DFT results

atomic F adsorbed on aminated monoclinic HfO2(001), with 3.8 bridging NH2 and 3.8 bridging OH per nm² (coverage 0.95 per nm²) was studied in r²SCAN+rVV10 (remark: not checked against measurements; the surface is metastable, as it has a lower form; a bond of the surface opens), where its adsorption energy (negative if bound) equals -3.31 eV and its adsorption energy referenced to half a gas-phase F2 molecule equals -2.45 eV.
Y on the La site (YLa) in hexagonal La2O3 (net spin 0 μB at charge 0 and 1 μB at charge -1) was studied in HISS + one-dimensional multiphonon theory with HSE06 coupling (remark: from an extrapolated curve; such values missed their lab check badly, and real capture can be far faster), where its direct MPE electron capture cross section at 300 K (initial charge 0) equals 4.3e-17 cm².
Within harmonic transition-state theory on RPBE//rev-vdW-DF2, splitting of chemisorbed CHNH2 into adsorbed CHNH and a hydrogen adatom on Al-terminated RuAl(100) is found to have a 200 °C forward rate constant, log10(k/s⁻¹) of 7.6, a 300 °C forward rate constant, log10(k/s⁻¹) of 8.6, a 400 °C forward rate constant, log10(k/s⁻¹) of 9.3 and a base-10 logarithm of the per-site reverse rate constant in s⁻¹ at 300 °C and unit coverages of 0.4.
Within HISS, a Si DB backed by three Si atoms near the Si(001)/HfO2 interface (0.7 Å into the Si from interface 2, the lower (001) face of Si against HfO2, total charge 0, reaction: Si• + NH3 → Si-NH2 + H) (remark: one path at one site in one model; the released atom ends up bonded, not free; more than one step, with one saddle converged; not checked against measurements) is found to have an ETS − EIS of 1.14 eV and a barrier height for the reverse reaction of 1.20 eV.
A Ru atom (in C9H10O2Ru; bonded to 8 C) of reacted RuCpEt(CO)2 (inserted into a surface Si-N bond) on a-Si3N4 with 4.3 NH2/nm² and 4.3 NH/nm² (coverage 0.86 per nm²) was studied in HSE06 ΔSCF on r²SCAN+rVV10 geometries (remark: its lab check passed, but had no case like this; one small patch, and a learned potential made the glass; the surface is metastable, as it has a lower form; its calibration, in a metal, may not carry over; other products may be lower; less sure for a transition metal in a compound), where its BE(Ru 3d5/2) relative to E_vac of the surface prior to adsorption (single-line experimental calibration) equals 284.46 eV.
Within transition-state theory on r²SCAN+rVV10, the reaction Ru(dmbd)(CO)3 → RuC9H10O3* (in which its C bonds to the surface's N; Ru(dmbd)(CO)3 = tricarbonyl(2,3-dimethylbutadiene)ruthenium) on clean TiN(100) surface (1.16 nm² cell, gas at 10 Pa) (remark: this method missed its lab check on sticking probabilities; the product can fall back, so it assumes a further step that takes 1 s) is found to have a log10 of the net turnover frequency in s⁻¹ at 150 °C, neglecting competing reactions of -4.2, a log10 of the net turnover frequency in s⁻¹ at 250 °C, neglecting competing reactions of -3.4, a log10 of the net turnover frequency in s⁻¹ at 350 °C, neglecting competing reactions of -5.0 and a log10 of the net turnover frequency in s⁻¹ at 450 °C, neglecting competing reactions of -6.5.
Within scalar-relativistic r²SCAN, a two-atom system of uncharged Zr and Cs in free space (lowest electronic state found) is found to have an energy of the HOMO with the atoms 0.8 Å apart of -2.65 eV, an energy of the HOMO with the atoms 0.9 Å apart of -3.53 eV, an energy of the HOMO with the atoms 1 Å apart of -3.83 eV, an energy of the HOMO with the atoms 1.1 Å apart of -4.05 eV, an energy of the HOMO with the atoms 1.2 Å apart of -3.71 eV and an energy of the HOMO with the atoms 1.3 Å apart of -4.29 eV.
Within a collision-limit estimate on r²SCAN-D4//PBE0-D3(BJ) with Lindemann falloff, the gas-phase reaction AlH(CH3)I → AlH(CH3) + I (remark: not checked against measurements) is found to have a log10(k_max / s⁻¹) at 300 °C in 100 Pa N2, with k_max an upper bound on the rate constant of -15.8.
Within r²SCAN+rVV10 with HSE06 band edges, Sb on the Se site (SbSe) in monoclinic As2Se3 (on the 4e site with 2 As neighbours at a mean 2.45 Å) (remark: a charge may not be stable; a further charge may be stable; this method missed its lab check) is found to have a highest thermodynamically stable charge state of 3 e.
gaseous GaH2(OtBu)⁺ (doublet, cation of: (tert-butoxo)dihydridogallium) was studied in ωB97X-D3(BJ), where its ZPE correction equals 3.759 eV.
The reaction N-H* + AlMe2(OiPr) → N-AlMe(OiPr)* + CH4 (first ligand exchange) on AlN(10-10) with full NH2 coverage of the surface Al sites and full H coverage of the surface N sites (one per site) (0.93 nm² cell) was studied in r²SCAN+rVV10 (remark: other bonds change too), where its R(H-C) in the transition-state geometry, new bond equals 1.39 angstrom, its R(Al-N) in the transition-state geometry, new bond equals 1.82 angstrom, its R(N-H) in the transition-state geometry, bond broken equals 1.36 angstrom, its R(Al-C) in the transition-state geometry, bond broken equals 2.17 angstrom and its lower limit of the transition-state imaginary frequency equals 1120 cm⁻¹.
the electron-induced dipolar dissociation of gaseous CrF5 into F⁻ and CrF4⁺ was studied in PBE0-D3(BJ)//ωB97X-D3(BJ) (remark: not checked against measurements), where its thermochemical threshold at 0 K equals 9.95 eV.
The reaction Si-O + H2O → Si-OH + H-O of one molecule with one Si-O bond in MgSiO3 glass (at one 1.6 Å bond picked for a low transition state, with the attacked Si bonded to 4 O, and the leaving O to 1 Si and 3 Mg at angles of 116°, 118° and 139° to the bond) was studied in r²SCAN on r²SCAN+rVV10 geometries (remark: not checked against measurements; a learned potential made the glass; other bonds change too; the search is unsure in glasses with a metal; counted from a lower form of the glass), where its initial-state energy (molecule next to the bond) referenced to the free gas and the bare glass equals -1.00 eV.
Within HSE06 ΔSCF on r²SCAN geometries, an O atom (neighbours Zn at 1.91 Å (which has 4 O), Zn at 1.95 Å (3 O), Zn at 1.98 Å (4 O), In at 2.15 Å (6 O); 2.37 Å from the defect) at an O vacancy holding one H (charge -1; as H on metal; the missing O was bonded to 2 In and 2 Zn; nearest metals Zn at 1.9 Å, Zn at 2.0 Å, In at 2.2 Å, In at 2.4 Å and Zn at 3.3 Å) in amorphous indium-zinc oxide (1:2 In:Zn) (remark: not checked against measurements; a learned potential made the glass; it may ionize in a larger cell; metals trap two of the electrons, and in HSE06 such forms are almost never as stable as charge +1; without the cell's charged background, about 0.2 eV higher per unit of positive charge) is found to have a core-electron binding energy shift ΔCEBE of O 1s from the O mean in the defect-free film of 0.37 eV.
a-InGaZnO (In:Ga:Zn = 3:1:2) with one O atom replaced by N (at an O site originally bonded to In at 2.07 Å, In at 2.13 Å, In at 2.15 Å, Fermi level at the conduction band minimum, against ½N2 and ½O2) was studied in HISS (remark: a learned potential made the glass; not checked against measurements, and a related check on crystals missed; a single hole may be bound too weakly; one site in one model), where its E^f (q = 0) equals 4.67 eV.
A Ru interstitial (Ru(i)) in h-BN (P6_3/mmc) was studied in G0W0@r²SCAN + r²SCAN+rVV10 relaxation energies (remark: a lower state may be missing; less sure for a partly filled d or f shell; the host's gap may be too narrow; not converged with the cell's size; not checked against measurements), where its charge-state transition level (-/2-) referenced to the VBM equals 5.45 eV.